Simulation summary

2H-AlN, scandium replacing aluminum adjacent to interstitial nitrogen, charge 0, spin 1/2, about Cs symmetry, nucleus: Al with 4 N at 1.87 to 1.90 Å, 4.57 Å from the atom with the most spin, mean of 2 alike | HSE06 (remark: rough, as it's sensitive to the k-mesh; the isotropic part lacks core polarization) | isotropic ²⁷Al HFCC 4.44 MHz | ²⁷Al anisotropic hyperfine constant b (A∥ = a + 2b) 0.35 MHz
sapphire (Al2O3), hafnium replacing aluminum adjacent to hafnium replacing aluminum, charge +1, spin 1/2, about D3 symmetry, nucleus: Al with 6 O at 1.81 to 2.00 Å, 2.92 Å from the atom with the most spin, mean of 6 alike | r2SCAN on HSE06 geometries (remark: the isotropic part lacks core polarization) | isotropic ²⁷Al HFCC 4.12 MHz | ²⁷Al anisotropic hyperfine constant b (A∥ = a + 2b) 0.39 MHz